DFT results

Task: estimate the ωB97M-V//ωB97X-D3(BJ) result for the gas-phase dissociation IrCp(CO)(SMe2)⁺ → IrCp(CO) + Me2S⁺ (remark: not checked against measurements; a ground state's spin is unsure).
Answer: dissociation energy at 0 K 4.41 eV

Task: estimate the harmonic transition-state theory on rev-vdW-DF2 result for the surface reaction Al(CH3CH(CH2)CH3)F(ads) → AlF(ads) + CH3CH(CH2)CH3(ads) on IrAl(110) with Al/Ir termination (remark: this method missed its lab check on barriers).
Answer: log10 of the forward rate constant in s⁻¹ (200 °C) 5.9, log10 of the forward rate constant in s⁻¹ (300 °C) 7.0, log10 of the forward rate constant in s⁻¹ (400 °C) 7.8 and log10 of the backward rate constant in s⁻¹ (300 °C, per site at unit coverages) 6.1

Task: estimate the B2GP-PLYP-D3(BJ)//ωB97X-D3(BJ) result for the gas-phase dissociation PMe2(NHtBu) → PMe(NHtBu) + CH3 (remark: not checked against measurements).
Answer: bond dissociation energy at 0 K 2.85 eV

Q: What does HSE give for a vacancy of Ga next to a vacancy of P in zinc-blende GaP [F-43m] (charge -1, spin 1/2, about Cs symmetry, nucleus: Ga with 4 P at 2.36 to 2.39 Å, 6.78 Å from the atom with the most spin) (remark: this charge is never the stable one)?
A: The net spin on the atom (in its Voronoi cell) is 0.006 electrons, the net s spin on the atom (in its PAW sphere) is 0.001 electrons, the net p spin on the atom (in its PAW sphere) is 0.003 electrons and the net d spin on the atom (in its PAW sphere) is 0.002 electrons.

Task: estimate the r²SCAN+rVV10 result for the etch step (*C)3SiH + H2O(g) → (*C)2SiH(OH) + *CH (H2O breaking the Si-C back bond) on 4H-SiC(0001), with one H on each top Si atom (0.98 nm² cell) (remark: on the hexagonally stacked one of this polytype's two terraces).
Answer: zero-point correction to the activation barrier (from the adsorbed state) -0.01 eV, zero-point correction to the transition-state energy (relative to the separated reactants) 0.00 eV, zero-point correction to the adsorption energy before reaction 0.01 eV and zero-point correction to the reaction energy (from the separated reactants to the product) 0.12 eV

Task: estimate the optB88-vdW//r²SCAN+rVV10 result for the reaction O-H* + Hf(NMe2)4 → O-Hf(NMe2)3* + HNMe2 (Hf(NMe2)4 = tetrakis(dimethylamido)hafnium) at a full inhibitor layer of trimethoxy(propyl)silane (bound by Si(nPr)(OMe)3 + H* → SiC5H13O2* + CH4O; 2.8 per nm²) on amorphous SiO2 with 4.1 OH/nm² (lateral cell area: 1.45 nm²) (remark: not checked against measurements; one patch of a glass that a learned potential made; the slab has a lower form).
Answer: reaction energy (from the separated reactants to the separated products) 0.38 eV

Q: What does GGA-PBEsol give for the band of the symmetric N-C stretch of CH3 bonded to N (mixed with the rock of CH3 bonded to N; 3 modes per cell) at the reacting site after the step N-H* + Hf(NMe2)4 → N-Hf(NMe2)3* + HNMe2 on AlN(10-10) slab with a single H adsorbed on every top-layer N and a single NH2 on every top-layer Al (lateral cell size 0.9 nm²) (remark: not checked against measurements; the product may have lower forms)?
A: The infrared intensity (per cell, field normal to the surface) is 19 km/mol.

Q: What does harmonic transition-state theory on rev-vdW-DF2 give for the step with initial state cyclo[C(CC)CCCHCHCH]* and final state CCHCHCHC(C)CC* on Mo (321) (remark: this method missed its lab check on barriers)?
A: The log10 of the forward rate constant in s⁻¹ (200 °C) is 4.9, the log10 of the forward rate constant in s⁻¹ (300 °C) is 6.4, the log10 of the forward rate constant in s⁻¹ (400 °C) is 7.5 and the log10 of the backward rate constant in s⁻¹ (300 °C) is 6.9.

Task: estimate the r²SCAN + defect scattering theory result for a Ti(Pt) center in orthorhombic PtSi [Pnma] (remark: not checked against measurements; the crystal distorts easily, so it may depend on the cell).
Answer: residual resistivity in the dilute limit (averaged over directions) 55.8 μΩ cm per at.%

Task: estimate the scalar-relativistic r²SCAN result for a free pair of neutral zinc and gallium atoms (in the lowest electronic state located).
Answer: energy of the next electron configuration found above the lowest (0.25 Å apart) 0.74 eV, energy of the next electron configuration found above the lowest (0.35 Å apart) 0.94 eV, energy of the next electron configuration found above the lowest (0.4 Å apart) 0.24 eV, energy of the next electron configuration found above the lowest (0.45 Å apart) 0.24 eV, energy of the next electron configuration found above the lowest (0.8 Å apart) 0.58 eV and energy of the next electron configuration found above the lowest (0.9 Å apart) 0.13 eV

Task: estimate the a collision-limit estimate on r²SCAN-D4//PBE0-D3(BJ) result for the gas-phase reaction HfI(NMe2)3 → HfI(NMe2)2 + NMe2 (remark: not checked against measurements).
Answer: log10 of an upper bound on the high-pressure rate constant in s⁻¹ (200 °C) -21.5, log10 of an upper bound on the high-pressure rate constant in s⁻¹ (300 °C) -14.2 and log10 of an upper bound on the high-pressure rate constant in s⁻¹ (400 °C) -9.0

Task: estimate the PBEsol on r²SCAN geometries result for substitutional Cu on the Zr site in amorphous Ru50Zr50 (mean across local environments, one per site) (remark: the same calculation in r2SCAN missed its lab check; a learned potential made the glass; only 1 site gave a value; sites were chosen for an easy hop of the host's atom).
Answer: activation energy of the vacancy hop relative to Zr's own (barrier difference less binding) 0.20 eV

Task: estimate the HSE06 on r²SCAN+rVV10 geometries result for Gd-doped antipolar orthorhombic Pbca ZrO2 with 18.8% Gd on the cation sites and 4.69% charge-compensating O vacancies on the O sites (fully relaxed, single Zr26Gd6O61 SQS) (remark: not checked against measurements; the polar phase is strongly distorted; a more distorted form of the stress-free polar phase is lower; the antipolar phase is strongly distorted; a more distorted form of the stress-free antipolar phase is lower; 4f levels left out).
Answer: highest filled level relative to the polar Pca21 phase's (aligned at the anions) -0.01 eV and lowest empty level relative to the polar Pca21 phase's (aligned at the anions) -0.08 eV

Task: estimate the r²SCAN result for an O atom (neighbours Ga at 1.84 Å (which has 3 O), Zn at 2.15 Å (4 O), In at 2.40 Å (6 O), In at 2.44 Å (6 O); 2.35 Å from the defect) at an O vacancy (charge +1; the missing O was bonded to 1 In and 3 Ga; nearest metals Ga at 1.6 Å, Ga at 1.8 Å, Ga at 2.3 Å, In at 2.4 Å and Ga at 3.2 Å) in amorphous multicomponent oxide with In, Ga and Zn cations in a mole ratio of 1:3:2 (remark: a learned potential made the glass; this form is never the stable one in HSE06).
Answer: net s spin on the atom (in its PAW sphere) 0.005 electrons and net p spin on the atom (in its PAW sphere) 0.081 electrons

Task: estimate the HISS + transition-state theory with r²SCAN prefactors result for H interstitial in amorphous In-Ga-Zn-O (In:Ga:Zn = 1:2:1) (171-atom supercell, sample 5) (remark: a learned potential made the glass; the activation energy is too high, to judge by measurements).
Answer: log10 of the defect's diffusivity in cm²/s (charge +1, at 100 °C) -18.4, log10 of the defect's diffusivity in cm²/s (charge +1, at 200 °C) -14.8, log10 of the defect's diffusivity in cm²/s (charge +1, at 300 °C) -12.5 and log10 of the defect's diffusivity in cm²/s (charge +1, at 400 °C) -10.9

Task: estimate the r²SCAN+rVV10 with PBEsol's Born charges and ε∞ result for perovskite GdScO3 (stress-free, space group Pnma, pseudocubic axes a ≤ b ≤ c, single domain at 0 K and fixed strain) (remark: not checked against measurements).
Answer: permittivity between fields of ±1 MV/cm (along a) 26.8, polarization induced by 1 MV/cm (along a) 2.28 μC/cm² and energy density stored at 1 MV/cm (along a) 1.11 J/cm³